Simulation summary

Crystal, Case, Method, Remark, Result
an isolated pair of neutral In and W atoms, "lowest electronic state found, relative to the separate atoms", scalar-relativistic LDA, "not checked against measurements; lacks spin-orbit coupling, which matters here", interaction energy (1.8 Å apart) 7.666 eV; interaction energy (2 Å apart) 2.099 eV; interaction energy (2.2 Å apart) -0.635 eV; interaction energy (2.4 Å apart) -2.062 eV; interaction energy (2.6 Å apart) -2.596 eV
an isolated pair of neutral Mn and Bi atoms, "lowest electronic state found, relative to the separate atoms", scalar-relativistic r²SCAN, "not checked against measurements; lacks spin-orbit coupling, which matters here", interaction energy (1 Å apart) 198.9 eV; interaction energy (1.1 Å apart) 131.6 eV; interaction energy (1.2 Å apart) 87.02 eV; interaction energy (1.3 Å apart) 57.60 eV; interaction energy (1.4 Å apart) 38.13 eV; interaction energy (1.5 Å apart) 24.87 eV
Rb + Y system (two neutral atoms in free space), "lowest electronic state found, relative to the separate atoms", scalar-relativistic LDA, not checked against measurements, interaction energy (0.3 Å apart) 9090.2 eV; interaction energy (0.35 Å apart) 6071.5 eV; interaction energy (0.4 Å apart) 4230.9 eV; interaction energy (0.45 Å apart) 3084.4 eV; interaction energy (0.5 Å apart) 2249.6 eV; interaction energy (0.6 Å apart) 1210.0 eV
He + B system (two neutral atoms in free space), "lowest electronic state found, relative to the separate atoms", scalar-relativistic MP2, not checked against measurements, interaction energy (0.25 Å apart) 217.3 eV; interaction energy (0.3 Å apart) 153.3 eV; interaction energy (0.35 Å apart) 109.9 eV; interaction energy (0.4 Å apart) 79.64 eV; interaction energy (0.45 Å apart) 58.19 eV; interaction energy (0.5 Å apart) 42.83 eV
Cl + Nb system (two neutral atoms in free space), "lowest electronic state found, relative to the separate atoms", scalar-relativistic ωB97M-V, not checked against measurements, interaction energy (2 Å apart) -3.573 eV
an isolated pair of neutral He and Al atoms, "lowest electronic state found, relative to the separate atoms", scalar-relativistic r²SCAN, not checked against measurements, interaction energy (1.2 Å apart) 4.480 eV; interaction energy (1.3 Å apart) 3.121 eV; interaction energy (1.4 Å apart) 2.248 eV; interaction energy (1.5 Å apart) 1.669 eV; interaction energy (1.6 Å apart) 1.270 eV; interaction energy (1.8 Å apart) 0.770 eV
Cu + Nb system (two neutral atoms in free space), "lowest electronic state found, relative to the separate atoms", scalar-relativistic LDA, not checked against measurements, interaction energy (2.2 Å apart) -2.611 eV
Sr + Os system (two neutral atoms in free space), "lowest electronic state found, relative to the separate atoms", scalar-relativistic PBE0, not checked against measurements, interaction energy (0.8 Å apart) 607.5 eV; interaction energy (0.9 Å apart) 369.4 eV; interaction energy (1 Å apart) 226.2 eV
B + Xe system (two neutral atoms in free space), "lowest electronic state found, relative to the separate atoms", scalar-relativistic r²SCAN, not checked against measurements, interaction energy (0.45 Å apart) 812.5 eV; interaction energy (0.5 Å apart) 615.2 eV; interaction energy (0.6 Å apart) 362.0 eV; interaction energy (0.7 Å apart) 223.3 eV; interaction energy (0.8 Å apart) 145.1 eV; interaction energy (0.9 Å apart) 98.00 eV
an isolated pair of neutral He and V atoms, "lowest electronic state found, relative to the separate atoms", scalar-relativistic ωB97M-V, not checked against measurements, interaction energy (1.2 Å apart) 4.926 eV; interaction energy (1.3 Å apart) 3.089 eV; interaction energy (1.4 Å apart) 1.968 eV; interaction energy (1.5 Å apart) 1.297 eV; interaction energy (1.6 Å apart) 0.881 eV; interaction energy (1.8 Å apart) 0.488 eV
Cl + Hf system (two neutral atoms in free space), "lowest electronic state found, relative to the separate atoms", scalar-relativistic r²SCAN, "not checked against measurements; lacks spin-orbit coupling, which matters here", interaction energy (1.6 Å apart) 5.778 eV; interaction energy (1.8 Å apart) -1.228 eV; interaction energy (2 Å apart) -4.146 eV
Se + Tl system (two neutral atoms in free space), "lowest electronic state found, relative to the separate atoms", scalar-relativistic Hartree-Fock, not checked against measurements, interaction energy (0.8 Å apart) 617.9 eV; interaction energy (0.9 Å apart) 380.7 eV; interaction energy (1 Å apart) 236.8 eV
an isolated pair of neutral S and As atoms, "lowest electronic state found, relative to the separate atoms", scalar-relativistic ωB97M-V, not checked against measurements, interaction energy (1.8 Å apart) -3.099 eV; interaction energy (2 Å apart) -3.924 eV
Ca + Ta system (two neutral atoms in free space), "lowest electronic state found, relative to the separate atoms", scalar-relativistic PBE0, "not checked against measurements; lacks spin-orbit coupling, which matters here", interaction energy (1 Å apart) 141.4 eV; interaction energy (1.1 Å apart) 91.04 eV; interaction energy (1.2 Å apart) 59.51 eV; interaction energy (1.3 Å apart) 39.22 eV; interaction energy (1.4 Å apart) 25.59 eV; interaction energy (1.5 Å apart) 16.60 eV
P + Ir system (two neutral atoms in free space), "lowest electronic state found, relative to the separate atoms", scalar-relativistic r²SCAN, "not checked against measurements; lacks spin-orbit coupling, which matters here", interaction energy (1.5 Å apart) 5.176 eV; interaction energy (1.6 Å apart) 0.476 eV; interaction energy (1.8 Å apart) -3.771 eV; interaction energy (2 Å apart) -4.454 eV
Cl + Ge system (two neutral atoms in free space), "lowest electronic state found, relative to the separate atoms", scalar-relativistic Hartree-Fock, not checked against measurements, interaction energy (1.8 Å apart) -0.787 eV; interaction energy (2 Å apart) -2.388 eV